{"compound": "tetragonal TaV2W2Si10", "space_group": "I4/mmm", "method": "PBEsol", "DOS near EF (about ±0.4 eV) [states/eV per atom]": 0.286}
{"compound": "trigonal IrGe4", "space_group": "P3121", "system": "under biaxial strain of -1.5% in the (0001) plane", "method": "PBEsol", "DOS near EF (about ±0.4 eV) [states/eV per atom]": 0.253, "ΔE vs. the undeformed cell [meV atom⁻¹]": 5.934, "average in-plane stress (σxx + σyy)/2 (tensile > 0) [GPa]": -3.607}
{"compound": "trigonal Pt5SSe8Te", "space_group": "P3m1", "system": "under biaxial strain of +2% in the (0001) plane", "method": "r2SCAN-L", "DOS near EF (about ±0.4 eV) [states/eV per atom]": 0.299}
{"compound": "monoclinic TaNiPt", "space_group": "C2/m", "system": "external pressure of 4.5 GPa", "method": "TM", "remark": "doubtful: the average over energy may be far from the value at the Fermi level itself, and can even change the other way", "DOS near EF (about ±0.4 eV) [states/eV per atom]": 0.469}